Calculated properties

aqueous conversion of [Cu(C4H4O5)(H2O)3]⁻ (roughly seesaw, singlet, ligand bound by 1 carboxyl O, protonated at alcohol O) to [Cu(C4H4O5)(H2O)2]⁻ (T-shaped, singlet, ligand bound by 1 carboxyl O, protonated at alcohol O), balanced by liquid water; ligand, in any protonation state: L-malate; ωB97M-V/SMD//B3LYP-D4 with no outer waters (remark: not checked against measurements); standard Gibbs energy change at 25 °C 6.2 kJ/mol
aqueous conversion of [Sn(C6H6O7)(H2O)] (distorted seesaw, singlet, ligand bound by 1 alcohol OH and 2 carboxyl O, protonated at carboxyl O and coordinated alcohol O) to [Sn(C6H6O7)(H2O)] (seesaw, singlet, ligand bound by 1 alcohol O and 2 carboxyl O, protonated at carboxyl O ×2), ligand, in any protonation state: citrate; ωB97M-V/SMD//B3LYP-D4 with no outer waters (remark: not checked against measurements); standard Gibbs energy change at 25 °C 0.0 kJ/mol
aqueous conversion of [Mo(C2O4)(OH)2(H2O)2] (octahedral, triplet, ligand bound by 2 carboxyl O) to [MoO(C2O4)(H2O)3] (octahedral, singlet, ligand bound by 2 carboxyl O), balanced by liquid water; ligand, in any protonation state: oxalate; ωB97M-V/SMD//B3LYP-D4 with 12 explicit outer waters and a learned potential's vibrations (remark: not checked against measurements; unsure by about 10 kJ/mol); standard Gibbs energy change at 25 °C 13.0 kJ/mol
aqueous conversion of [Mo(HPO4)(H2O)5]⁺ (octahedral, quartet, ligand bound by 1 phosphoryl O, protonated at phosphoryl O) to [Mo(H2PO4)(OH)(H2O)4]⁺ (octahedral, quartet, ligand bound by 1 phosphoryl O, protonated at phosphoryl O ×2), balanced by liquid water; ligand, in any protonation state: phosphate; r2SCAN-D4/SMD//B3LYP-D4 with no outer waters (remark: not checked against measurements); standard Gibbs energy change at 25 °C -0.9 kJ/mol
aqueous conversion of [Fe(CH2N5)(OH)(H2O)4] (octahedral, quintet, ligand bound by 1 ring N) to [Fe(CH2N5)(OH)(H2O)3] (trigonal bipyramidal, quintet, ligand bound by 1 ring N), balanced by liquid water; ligand, in any protonation state: 5-aminotetrazolate; ωB97M-V/SMD//B3LYP-D4 with no outer waters (remark: not checked against measurements); standard Gibbs energy change at 25 °C -4.5 kJ/mol
the aqueous conversion of [Co(C3H4N2)(OH)(H2O)4]²⁺ (octahedral, singlet, ligand bound by 1 ring N, protonated at ring N) to [Co(C3H3N2)(H2O)5]²⁺ (octahedral, quintet, ligand bound by 1 ring N), balanced by liquid water; ligand, in any protonation state: imidazole; PBE0-D3(BJ)/SMD//B3LYP-D4 with no outer waters (remark: not checked against measurements); standard Gibbs energy change at 25 °C -38.8 kJ/mol
the aqueous conversion of [GaF3(OH)(H2O)]⁻ (trigonal bipyramidal, singlet) to [GaF3(OH)(H2O)2]⁻ (octahedral, singlet), balanced by liquid water; ωB97M-V/SMD//B3LYP-D4 with no outer waters (remark: not checked against measurements); standard Gibbs energy change at 25 °C 22.3 kJ/mol
aqueous conversion of [Sc(C2H7O7P2)(H2O)6]²⁺ (square antiprismatic, singlet, ligand bound by 2 phosphoryl O, protonated at alcohol O and phosphoryl O ×3) to [Sc(C2H7O7P2)(H2O)5]²⁺ (capped octahedral, singlet, ligand bound by 2 phosphoryl O, protonated at alcohol O and phosphoryl O ×3), balanced by liquid water; ligand, in any protonation state: 1-hydroxyethane-1,1-diphosphonate; ωB97M-V/SMD//B3LYP-D4 with 12 explicit outer waters and a learned potential's vibrations (remark: not checked against measurements; unsure by about 10 kJ/mol); standard Gibbs energy change at 25 °C 19.0 kJ/mol
aqueous conversion of [MnBr(H2O)5]⁺ (octahedral, sextet) to [MnBr(H2O)4]⁺ (trigonal bipyramidal, sextet), mass-balanced with liquid-phase water; PBE0-D3(BJ)/SMD//B3LYP-D4 with no outer waters (remark: not checked against measurements); standard Gibbs energy change at 25 °C 8.4 kJ/mol
aqueous conversion of [Ge(C6H5O)(OH)3(H2O)] (trigonal bipyramidal, singlet, ligand bound by 1 phenolic O) to [Ge(C6H5O)(OH)3] (tetrahedral, singlet, ligand bound by 1 phenolic O), balanced by liquid water; ligand, in any protonation state: phenolate; PBE0-D3(BJ)/SMD//B3LYP-D4 with no outer waters (remark: not checked against measurements); standard Gibbs energy change at 25 °C -21.1 kJ/mol
aqueous conversion of [Hg(C2H3O2)(OH)(H2O)2] (distorted seesaw, singlet, ligand bound by 1 carboxyl O) to [Hg(C2H3O2)(OH)(H2O)] (T-shaped, singlet, ligand bound by 1 carboxyl O), balanced by liquid water; ligand, in any protonation state: acetate; PBE0-D3(BJ)/SMD//B3LYP-D4 with no outer waters (remark: not checked against measurements); standard Gibbs energy change at 25 °C -10.9 kJ/mol
aqueous conversion of [As(C2O4)(OH)2]⁻ (seesaw, singlet, ligand bound by 2 carboxyl O) to [As(C2O4)(OH)2]⁻ (trigonal pyramidal, singlet, ligand bound by 1 carboxyl O), ligand, in any protonation state: oxalate; ωB97M-V/SMD//B3LYP-D4 with no outer waters (remark: not checked against measurements); standard Gibbs energy change at 25 °C 4.2 kJ/mol
the aqueous conversion of [Te(HO2)(OH)3] (seesaw, singlet, ligand bound by 1 O, protonated at O) to [TeO(HO2)(OH)] (trigonal pyramidal, singlet, ligand bound by 1 O, protonated at O), balanced by liquid water; ligand, in any protonation state: peroxide; r2SCAN-D4/SMD//B3LYP-D4 with no outer waters (remark: not checked against measurements); standard Gibbs energy change at 25 °C 4.7 kJ/mol
the aqueous conversion of [Hf(C6H10NO4)(OH)(H2O)2] (distorted capped trigonal prismatic, singlet, ligand bound by 2 alcohol O, 1 amine N and 1 carboxyl O) to [Hf(C6H11NO4)(OH)2] (octahedral, singlet, ligand bound by 1 alcohol O, 1 alcohol OH, 1 amine N and 1 carboxyl O, protonated at coordinated alcohol O), balanced by liquid water; ligand, in any protonation state: bicinate; ωB97M-V/SMD//B3LYP-D4 with no outer waters (remark: not checked against measurements); standard Gibbs energy change at 25 °C -3.3 kJ/mol
aqueous conversion of [Zn(C10H12N2O8)]²⁻ (octahedral, singlet, ligand bound by 2 amine N and 4 carboxyl O) to [Zn(C10H12N2O8)(H2O)]²⁻ (pentagonal bipyramidal, singlet, ligand bound by 2 amine N and 4 carboxyl O), balanced by liquid water; ligand, in any protonation state: ethylenediaminetetraacetate; ωB97M-V/SMD//B3LYP-D4 with 12 explicit outer waters and a learned potential's vibrations (remark: not checked against measurements; unsure by about 10 kJ/mol); standard Gibbs energy change at 25 °C 10.0 kJ/mol
the aqueous conversion of [La(C2O4)(OH)(H2O)5] (distorted dodecahedral, singlet, ligand bound by 2 carboxyl O) to [La(C2O4)(OH)(H2O)3] (trigonal prismatic, singlet, ligand bound by 2 carboxyl O), balanced by liquid water; ligand, in any protonation state: oxalate; r2SCAN-D4/SMD//B3LYP-D4 with no outer waters (remark: not checked against measurements); standard Gibbs energy change at 25 °C -4.0 kJ/mol
aqueous conversion of [Fe(C6H6O7)(H2O)3] (octahedral, quintet, ligand bound by 1 alcohol OH and 2 carboxyl O, protonated at carboxyl O and coordinated alcohol O) to [Fe(C6H6O7)(H2O)4] (octahedral, quintet, ligand bound by 1 alcohol OH and 1 carboxyl O, protonated at carboxyl O and coordinated alcohol O), balanced by liquid water; ligand, in any protonation state: citrate; ωB97M-V/SMD//B3LYP-D4 with no outer waters (remark: not checked against measurements); standard Gibbs energy change at 25 °C 13.8 kJ/mol
the aqueous conversion of [Sn(C3H3O4)(H2O)3]⁺ (distorted seesaw, singlet, ligand bound by 1 carboxyl O, protonated at carboxyl O) to [Sn(C3H3O4)(H2O)4]⁺ (square pyramidal, singlet, ligand bound by 1 carboxyl O, protonated at carboxyl O), balanced by liquid water; ligand, in any protonation state: malonate; ωB97M-V/SMD//B3LYP-D4 with no outer waters (remark: not checked against measurements); standard Gibbs energy change at 25 °C 4.2 kJ/mol
aqueous conversion of [WO2(C4H4O5)(OH)]⁻ (distorted octahedral, singlet, ligand bound by 1 alcohol O and 2 carboxyl O, protonated at carboxyl O) to [WO2(C4H4O5)(OH)]⁻ (trigonal bipyramidal, singlet, ligand bound by 1 alcohol O and 1 carboxyl O, protonated at carboxyl O), ligand, in any protonation state: L-malate; r2SCAN-D4/SMD//B3LYP-D4 with no outer waters (remark: not checked against measurements); standard Gibbs energy change at 25 °C 11.3 kJ/mol
the aqueous conversion of [ReO3(H2PO4)(H2O)2] (distorted octahedral, singlet, ligand bound by 1 phosphoryl O, protonated at phosphoryl O ×2) to [ReO3(H3PO4)(OH)] (trigonal bipyramidal, singlet, ligand bound by 1 phosphoryl O, protonated at phosphoryl O ×3), balanced by liquid water; ligand, in any protonation state: phosphate; PBE0-D3(BJ)/SMD//B3LYP-D4 with no outer waters (remark: not checked against measurements); standard Gibbs energy change at 25 °C -7.2 kJ/mol
aqueous conversion of [WO2(C2HO4)(C2O4)(H2O)]⁻ (distorted octahedral, singlet, ligand bound by 3 carboxyl O, protonated at carboxyl O) to [WO(C2O4)2(OH)]⁻ (octahedral, singlet, ligand bound by 4 carboxyl O), balanced by liquid water; ligand, in any protonation state: oxalate; LC-ωPBE-D3(BJ)/SMD//B3LYP-D4 with no outer waters (remark: not checked against measurements); standard Gibbs energy change at 25 °C -4.9 kJ/mol
aqueous conversion of [Sc(NO3)(OH)(H2O)4]⁺ (distorted pentagonal bipyramidal, singlet, ligand bound by 2 O) to [Sc(NO3)(OH)(H2O)5]⁺ (dodecahedral, singlet, ligand bound by 2 O), balanced by liquid water; ligand, in any protonation state: nitrate; r2SCAN-D4/SMD//B3LYP-D4 with no outer waters (remark: not checked against measurements); standard Gibbs energy change at 25 °C 14.9 kJ/mol
aqueous conversion of [In(C5H7O2)2(H2O)2]⁺ (octahedral, singlet, ligand bound by 4 carbonyl O) to [In(C5H7O2)2(H2O)3]⁺ (capped trigonal prismatic, singlet, ligand bound by 4 carbonyl O), balanced by liquid water; ligand, in any protonation state: acetylacetonate; r2SCAN-D4/SMD//B3LYP-D4 with no outer waters (remark: not checked against measurements); standard Gibbs energy change at 25 °C 16.3 kJ/mol
aqueous conversion of [AsO2(H3SiO4)2]⁻ (tetrahedral, singlet, ligand bound by 2 O, protonated at O ×6) to [AsO(H3SiO4)2(OH)2]⁻ (trigonal bipyramidal, singlet, ligand bound by 2 O, protonated at O ×6), balanced by liquid water; ligand, in any protonation state: silicate; r2SCAN-D4/SMD//B3LYP-D4 with no outer waters (remark: not checked against measurements); standard Gibbs energy change at 25 °C 22.7 kJ/mol